reactant complex of the gas-phase protolysis Rh(Me-amd)(CO)2 + HBr → RhBr(CO)2 + HMe-amd, singlet; HMe-amd: N,N'-dimethylacetamidine, Me-amd: N,N'-dimethylacetamidinate; ωB97X-D3(BJ); S − ΣS(free reactants) at 298 K, 1 bar -140.7 J/(mol K); Rh–H distance for the extra bond between the two reactants 2.03 Å; Mayer bond order of the extra rhodium–hydrogen bond connecting the two reactant fragments 0.13; net Hirshfeld charge on the first reactant moiety 0.12 e
HfO2 (space group Pca21), La on Hf's site next to Si on Hf's site, in its lowest form at each charge; DD-r²SCAN (remark: not checked against measurements); minimum principal component of the elastic dipole tensor, charge state -1, Fermi level at the valence band maximum (positive for expansion) 17.9 eV; intermediate principal value of the force dipole tensor (elastic dipole, positive for dilation of the crystal) in the -1 charge state, E_F at the valence band top 23.4 eV; highest principal component of the elastic dipole tensor, P_max (charge state -1, Fermi level at the valence band maximum, positive for expansion of the host) 28.3 eV
amorphous In-Ga-Zn-O (In:Ga:Zn = 10:1:1), O atom (bonded to 4 In; 3.93 Å from the defect) at an O vacancy with one H 3.1 Å away (charge -1; as H on metal; the missing O was bonded to 4 In; the metals nearest to the vacant site are In at 1.7 Å, In at 1.9 Å, In at 2.2 Å, In at 3.1 Å and In at 3.7 Å); HSE06 on r²SCAN geometries (remark: such values missed their lab check; a learned potential made the glass; it may ionize in a larger cell; metals trap two of the electrons, and in HSE06 such forms are almost never as stable as charge +1); nuclear quadrupole coupling constant C_Q of ¹⁷O 1.88 MHz
gaseous Mo(NtBu)H2, name: (tert-butylimido)dihydridomolybdenum; G0W0@ωB97X-D3(BJ)//ωB97X-D3(BJ) (remark: not checked against measurements); BE of occupied level 7 (levels counted from the highest, degeneracies grouped) 11.3 eV; BE of occupied level 8 (levels counted from the highest, degeneracies grouped) 11.5 eV; BE of occupied level 9 (levels counted from the highest, degeneracies grouped) 12.7 eV; BE of occupied level 10 (levels counted from the highest, degeneracies grouped) 13.1 eV; BE of occupied level 11 (levels counted from the highest, degeneracies grouped) 13.5 eV; BE of occupied level 12 (levels counted from the highest, degeneracies grouped) 14.3 eV
isolated Ta atom on defective free-standing ML 1H-NbS2 (one V_S, upper S sublayer); RPBE on rev-vdW-DF2 geometries (remark: the same calculation in r2SCAN+rVV10 missed its lab check; at its deepest site the atom has taken the place of one Nb, which it pushed off); adsorption energy at the most stable site, relative to the isolated atom (positive = bound) 6.54 eV; energy relative to an adatom on the pristine sheet at its deepest site 0.44 eV
WSe2 (2H, freestanding monolayer, 2% biaxial compression) with Ti in place of one W atom; r²SCAN+rVV10 (remark: a lower bound, as the guest's own compounds aren't counted; not checked against measurements); formation energy of the neutral defect (W-rich, Ti from hcp Ti) -0.68 eV; formation energy of the neutral defect (Se-rich, Ti from hcp Ti) -2.26 eV
NO* on Al/Cu-terminated η2-CuAl(001), Miller indices in the b < c < a setting; r²SCAN+rVV10//rev-vdW-DF2 (remark: the same calculation in rev-vdW-DF2 missed its lab check); adsorption energy E_ads (negative = bound) -2.60 eV; E_f [NH3(g)/H2O(g)/H2(g) reference] 1.86 eV
an O vacancy with added F near the interface of SiO2 on the polar faces of GaN, 1.4 Å into the amorphous SiO2 from interface 2, the N face, (000-1), of GaN against SiO2; HISS (remark: one site in one model; a metastable level in HSE06; its depth differs with its charge; the same calculation in HSE06 missed its lab check); (0/-1) charge transition level above the VBM of GaN 3.31 eV
Sc(Me-amd)Cp2 adsorbed on Al/Sc-terminated Al3Sc(111) precovered with 3.4 C2H5 per nm², 2.03 nm² cell, Me-amd: N,N'-dimethylacetamidinate; rev-vdW-DF2; longest Sc-N bond length in the adsorbate 2.20 Å; longest C-N bond length in the adsorbate 1.45 Å; longest Sc-C bond length in the adsorbate 2.60 Å; max. C-C bond length (adsorbate) 1.51 Å
rhombohedral AlLaO3 (space group R-3c, No. 167), Cr interstitial migration, path: the lowest for long-range travel, charge +2; r2SCAN (remark: rough, as the host's stress is far from linear; a rival form or path lies close; the supercell may bias an open shell's anisotropy; it may have changed its form; not checked against measurements); E_m under [100] uniaxial stress at -1% strain (most favourable orientation) 2.038 eV; E_m under [100] uniaxial stress at +1% strain (most favourable orientation) 1.767 eV
As vacancy with added F near the Al2O3/Ga-terminated GaAs(001) interface, d = 1.7 Å into GaAs, measured from interface 1 (Al2O3 on the upper, cation-terminated (001) face of GaAs); HSE06 (remark: one site in one model; this method missed its lab check); isotropic 69Ga hyperfine parameter at the most spin-polarized atom in charge state +1 3296.2 MHz
hydroxylated hexagonal La2O3(0001), with 10.0 OH per nm², band of the Hf-O stretch of O bonded to Hf and three La (mixed with the La-O stretch of O bonded to Hf and three La; one mode per cell) at the reacting site before the step O-HfCl3* + H2O → O-HfCl2(OH)* + HCl (earlier: HfCl4 binds at O-H and loses Cl as HCl), 1.2 nm² cell; r²SCAN+rVV10 (remark: not checked against measurements; one of several forms of this termination); infrared intensity I_⊥ (per cell, field perpendicular to the surface plane) 77 km/mol
zinc-blende AlAs (space group F-43m), C on As's site next to Te on As's site, charge 0, Cs symmetry, local vibrational mode: the 2nd highest of 13 found about its light atoms; RPBE at r²SCAN's lattice (remark: further local modes may be missing); harmonic frequency calculated in the 64-atom host supercell with one k-point 625 cm⁻¹
MoN(0001)/w-Al0.86Sc0.14N(0001)/MoN(0001) junction in short circuit with N termination of both electrodes, N = 8 cation planes, zigzag-chain ordering of the minority cation, MoN (NiAs type) strained to the film, sharp interfaces, monodomain, planes counted along P; r²SCAN+rVV10 (remark: not checked against measurements; an electrode reconstructed); polar cation–anion offset (out of plane, cation plane no. 7) 0.57 Å; polar cation–anion offset (out of plane, cation plane no. 8) 0.62 Å
a single Ta adatom at an A step (with a square microfacet) of Al(111); RPBE (remark: the adatom is metastable, as it's lower once it enters or rearranges the surface); energy at the lower step edge relative to the terrace -1.465 eV
orthorhombic Si2N2O (space group Cmc21, No. 36), Sb at the Si position (Sb_Si), overall spin moment 1 μB when the defect charge is 0, 0 μB when it is -1; HISS (remark: such barriers missed their lab check, and real ones can be far lower); ΔE_b for electron capture, q = 0 (classical, from potential energy curves along the configuration coordinate) 0.87 eV; Marcus activation energy for electron capture by the defect in charge state 0 0.82 eV; classical hole capture barrier at charge -1 from the configuration coordinate diagram 1.75 eV; Marcus hole-capture barrier, q = -1 1.06 eV
β-Si3N4 (space group P63/m), interstitial Ir, charge +1, spin 1, about S6 symmetry, nucleus: Si with 4 N at 1.71 to 1.76 Å, 2.81 Å from the atom with the most spin, mean of 6 alike; DD-PBE0 on HSE06 geometries; Voronoi spin population of the atom -0.003 electrons
MgZnO2 (space group Pmc21), interstitial Ni, an ordered alloy; r2SCAN (remark: a lower state may be missing); no. of unpaired electrons for defect charge +2 2; no. of unpaired electrons for defect charge +1 1; no. of unpaired electrons for defect charge 0 0.0; m_loc(Ni), q = +2, PAW-sphere projection 1.59 μ_B; m_loc(Ni), q = +1, PAW-sphere projection 0.89 μ_B
Rh(Me-amd)(CO)2 adsorbed on Rh(111) precovered with 10.2 Si per nm², 1.57 nm² cell, Me-amd: N,N'-dimethylacetamidinate; rev-vdW-DF2 (remark: this method missed its lab check on clean surfaces; the surface itself rearranges); adsorption energy E_ads (negative = bound) -3.46 eV
cubic MgO (space group Fm-3m, No. 225), Ti–vacancy complex (Ti_Mg–V_O), charge -1, spin 3/2, about C4v symmetry, nucleus: Ti with 5 O at 2.23 to 2.36 Å, part of the defect and with the most spin; HSE06 (remark: transition-metal guests' couplings missed their lab check; much of the isotropic part may be the PAW potential's error; the orbital term is left out, and may be large); ⁴⁷Ti hyperfine matrix eigenvalue with the smallest absolute value 17.8 MHz; principal value of A(⁴⁷Ti) with the second-largest magnitude 17.8 MHz; principal value of A(⁴⁷Ti) with the largest magnitude 21.3 MHz; core spin-polarisation contribution to the ⁴⁷Ti Fermi contact term 36.8 MHz
amorphous In-Ga-Zn-O (In:Ga:Zn = 2:1:2), O atom (bonded to 2 In, 1 Ga and 1 Zn; 2.82 Å from the defect) at an O vacancy (charge 0; the missing O was bonded to 1 Ga and 3 Zn; nearest metals Zn at 1.2 Å, Ga at 1.9 Å, Zn at 2.3 Å, Zn at 2.6 Å and Zn at 3.6 Å); r2SCAN (remark: such values missed their lab check; a learned potential made the glass; the sign means little, as η is near 1); nuclear quadrupole coupling constant C_Q of ¹⁷O 1.84 MHz; η_Q 0.92
cubic Ge (space group Fd-3m, No. 227), Cr interstitial at the (111) CTB, net charge +1 e; r²SCAN (VASP); Bader charge on Cr at the most stable fault site 0.8 e; minimum Cr–Ge separation for the most stable site within the fault 2.694 Å; net atomic charge of Cr from Bader analysis, far from the fault 0.7 e; distance from Cr to its nearest Ge neighbor in the bulk-like region far from the fault 2.577 Å
cubic Y2O3 (space group Ia-3, No. 206), H–H complex (H_i–H_i), charge -1, spin 1/2, about C3 symmetry, nucleus: Y with 6 O at 2.29 Å and 1 H at 2.49 Å, 2.49 Å from the atom with the most spin; PBEsol on HSE06 geometries (remark: this charge is never the stable one); Voronoi spin population of the atom 0.004 electrons
an extra W atom in hydrogenated amorphous silicon carbonitride (SiCN:H) with 21% H, charge +1, Fermi level at mid-gap, mean over cells' lowest sites; r2SCAN (remark: not checked against measurements; the glass is a bond-switching model; the guest binds to a flaw of the glass in some cells; the glass settled further in some cells); solution energy relative to bulk W 1.86 eV; solution energy relative to a free W atom -6.06 eV
amorphous In-Ga-Zn-O (In:Ga:Zn = 4:1:1), O atom (bonded to 2 In and 1 Ga; 3.18 Å from the defect) at interstitial H (charge -1; as H on metal; nearest metals Zn at 1.6 Å, In at 2.4 Å, Ga at 2.9 Å, In at 3.0 Å and In at 3.0 Å); r2SCAN (remark: not checked against measurements; a learned potential made the glass; usually not the lowest form at this charge; without the cell's charged background, about 0.2 eV higher per unit of positive charge; with the core hole its sign may differ); initial-state O 1s binding energy relative to the average for oxygen in the defect-free film -0.45 eV; initial-state oxygen 1s core-electron binding energy minus that of the same atom without the defect -0.12 eV
Se-doped InAlP2 (P4̅m2), 3.12% Se_P, 6.8×10²⁰ cm⁻³, atomically ordered alloy, neutral dopants on a regular lattice, r2SCAN cell of the dopant-free crystal, SOC off; r2SCAN (remark: the same calculation in HSE06 missed its lab check); cc component of the optical mass tensor for undoped host bands rigidly filled to the same electron density 0.335 m₀; free-carrier optical mass for light polarized perpendicular to c (rigid-band host, equal electron concentration) 0.499 m₀
cubic BN (space group F-43m, No. 216), C–Mg complex (C_B–Mg_B), charge +1, spin 1/2, about Cs symmetry, nucleus: B with 4 N at 1.53 to 1.57 Å, 1.53 Å from the atom with the most spin, mean of 2 alike; HSE06 (remark: in a test radical the isotropic part was over 25% off the all-electron value); isotropic ¹¹B hyperfine coupling constant -18.2 MHz; axial part b of the boron-11 hyperfine tensor (where A∥ = a + 2b) 1.68 MHz
cubic diamond (C), Be–N complex (Be_C–N_C), charge 0, spin 1/2, about Cs symmetry, nucleus: N with 3 C at 1.50 to 1.51 Å and 1 Be at 1.62 Å, part of the defect, 2.75 Å from the atom with the most spin; HSE06; ¹⁴N isotropic hyperfine coupling constant -1.43 MHz; ¹⁴N anisotropic hyperfine constant b (A∥ = a + 2b) 0.38 MHz; ¹⁴N quadrupole coupling constant e²qQ/h -5.08 MHz; quadrupolar asymmetry parameter η_Q 0.02; Voronoi spin population of the atom 0.004 electrons; p-projected spin magnetization within the atom's PAW sphere 0.002 electrons
P-4m2 InAlP2 doped with 1.4×10^21 cm^-3 Se on P sites (6.25% substitution), atomically ordered alloy, neutral dopants on a regular lattice, r2SCAN cell of the dopant-free crystal, SOC off; TASK on r²SCAN geometries (remark: the same calculation in HSE06 missed its lab check); m*_opt (undoped host, rigid bands, same electron concentration) 0.455 m₀; unscreened plasma energy of the undoped host in the rigid-band approximation at the same electron concentration 2.03 eV
CH3CH2OH on Cl-precovered Mo(110) (8.9 Cl/nm²), surface cell area 1.12 nm²; rev-vdW-DF2 (remark: this method missed its lab check on clean surfaces; it binds differently on the clean surface); weakening of adsorption relative to the clean surface (positive if weaker) 0.67 eV
Ga on Si's site near the interface of SiO2 on the polar faces of Al0.25Ga0.75N, 5.8 Å into the amorphous SiO2 from interface 2, the N face, (000-1), of Al0.25Ga0.75N against SiO2, at a site bonded to 4 O; HISS (remark: one site in one model; includes a wider rearrangement of the stack; involves a charge at which the stack's own anions bond to each other; not converged with the cell's size; the same calculation in HSE06 missed its lab check); Hubbard U of the defect level, U_eff, with q = +1 as the middle charge state 0.29 eV
gas-phase ion-pair formation e⁻ + SbCl2(NEtMe) → SbCl(NEtMe)⁺ + Cl⁻ + e⁻; CCSD(T)//ωB97X-D3(BJ) (remark: not checked against measurements); thermodynamic threshold energy at 0 K 6.61 eV